DFT results

Q: What does DFT (LDA) give for ScZr2MgN in P4/mmm?
A: The lowest optical phonon at the zone centre (negative if imaginary) is 183.0 cm⁻¹.